DFT results

formula  system  theory  remark  ordinary weak-field Hall coefficient at 295 K (negative if electron-like) (field along a) [×10⁻¹⁰ m³/C]  ordinary weak-field Hall coefficient at 295 K (negative if electron-like) (field along c) [×10⁻¹⁰ m³/C]  ordinary weak-field Hall coefficient at 295 K (negative if electron-like) (averaged over directions) [×10⁻¹⁰ m³/C]
MAX-phase GaTi2N  after r2SCAN structural relaxation  HSE06 + Boltzmann transport with a constant relaxation time  the same calculation in r2SCAN missed its lab check on Hall coefficients for a constant mean free path  -5.29  -4.01  -4.86